Calculated properties

Within PBEsol, the band of the Mo-O stretch of O bonded to Mo and Si (mixed with the skeletal bend at Si bonded to O and three Si; one mode per cell) at the reacting site after the step MoO2Cl2 → MoO2Cl* + Cl* on pristine Si(100) in the p(2×2) asymmetric-dimer structure (1.2 nm² cell) (remark: not checked against measurements; the product may have lower forms) is found to have an IR intensity per cell from the dynamic dipole normal to the surface of 0.4 km/mol.